Computed values

tetragonal beryllium zinc oxide (Be3ZnO4) (I-42m, no. 121), (100)-oriented surface, 4.0 Å film / DFT (PBEsol) / surface energy per unit area: 3.07 J/m2
orthorhombic intermetallic V4WRu (Cmmm, no. 65) / r2SCAN-L / calculated band gap: 0.00 eV
orthorhombic intermetallic PdAu (Pmma, no. 51), (100)-oriented surface, 11.7 Å film / HSE06 hybrid DFT (remark: doubtful: it includes the strain energy of another functional's geometry) / surface energy per unit area: 1.06 J/m2
orthorhombic intermetallic Cr3Pt5 (Cmmm, no. 65) / PET-OMat-S (machine-learned potential) / isotropic shear modulus μ (Hill approximation): 85.82 GPa / isotropic Young's modulus in the Voigt–Reuss–Hill (VRH) scheme: 220.9 GPa / ν_VRH: 0.287 / longitudinal sound velocity vl (polycrystalline): 4.260 km s⁻¹ / shear sound speed (polycrystalline): 2.328 km s⁻¹ / Debye temperature from elastic wave velocities: 314.6 K
hexagonal magnesium yttrium copper silicide (Mg3Y3CuSi2) (P-62m, no. 189) / DFT (PBEsol) / elastic modulus C33: 113.7 GPa / elastic modulus C44: 76.05 GPa / ν_VRH: 0.210 / longitudinal sound velocity vl (polycrystalline): 5.966 km s⁻¹ / shear sound speed (polycrystalline): 3.614 km s⁻¹ / Debye temperature from elastic wave velocities: 433.5 K
DyNiSb2 (P4/nmm) / DFT (PBEsol) / density of electronic states g(E) within roughly 0.2 eV on either side of the Fermi level: 1.739 states/eV per atom / spin polarization near EF: -64.94 % / maximum local spin moment: 4.682 μ_B
trigonal chromium hafnium titanium nitride (Cr3HfTi2N6) (P3m1, no. 156), neutral missing Cr atom (site 1 of 3), 48-atom cell / BEEF-vdW / density of electronic states g(E) within roughly 0.4 eV on either side of the Fermi level: 0.374 states/eV per atom / spin polarization near EF: 10.22 % / net spin magnetic moment per cell: 27.25 μ_B / maximum local spin moment: 2.610 μ_B
barium palladium sulfide (BaPdS2), (110) surface slab, about 11 Å thick, with Ca for the outermost Ba / WC / VBM depth below vacuum: 4.21 eV
tetragonal intermetallic VNi14Ga (P4/mmm, no. 123), Ag replacing Ni (site 1 of 5), 1 in 28 / r2SCAN meta-GGA (remark: doubtful) / density of electronic states g(E) within roughly 0.4 eV on either side of the Fermi level: 0.957 states/eV per atom / spin polarization near EF: -61.15 % / net spin magnetic moment per cell: 11.62 μ_B / maximum local spin moment: 0.944 μ_B
trigonal strontium bismuth oxide (SrBi2O6) (P-31m, no. 162), Zn replacing Bi, 1 in 6 / TASK / net spin magnetic moment per cell: 2.998 μ_B / maximum local spin moment: 0.408 μ_B
TiVMoCo (P4mm) / optB86b-vdW (remark: doubtful: it includes the strain energy of another functional's geometry) / enthalpy of formation: -0.18 eV/atom
rhombohedral intermetallic Ti2Ni3Cu3 (R32, no. 155), (10-10)-oriented surface, 7.8 Å film / HSE06 hybrid DFT / calculated band gap: 0.00 eV
monoclinic tungsten molybdenum oxide (WMoO4) (C2/m, no. 12), In replacing Mo, 1 in 6 / DFT (PBEsol) / energy of substitution: 2.37 eV
monoclinic intermetallic Y2CoIr2Rh (C2/m, no. 12) / MACE-MPA-0 (machine-learned potential) / shear sound speed (polycrystalline): 2.223 km s⁻¹ / Debye temperature from elastic wave velocities: 285.8 K
tetragonal lanthanum platinum aluminum silicide (La2Pt4Al3Si) (P-4m2, no. 115) / r2SCAN meta-GGA / density of electronic states g(E) within roughly 0.4 eV on either side of the Fermi level: 0.550 states/eV per atom
Sc4RhNi2 (R-3m), (0001) surface, 14.4 Å film / HSE06 hybrid DFT / calculated band gap: 0.00 eV